{"compound": "otherwise unpassivated AlN(101̄0) surface", "system": "reaction H2O(g) + Cl* → OH* + HCl(g) (exchange with a surface group; the molecule's H atom bonds to the surface group's Cl atom, and the rest of the molecule stays on the surface) at a surface Al atom, H on an adjacent N, 1.23 nm² surface cell", "method": "r²SCAN+rVV10", "remark": "the saddle may be that of another motion", "QTAIM (Bader) charge of the reacting Al atom at the transition state [e]": 2.45, "QTAIM (Bader) charge of the reacting Cl atom at the transition state [e]": -0.36, "QTAIM (Bader) charge of the reacting O atom at the transition state [e]": -1.43, "QTAIM (Bader) charge of the reacting H atom at the transition state [e]": 0.35}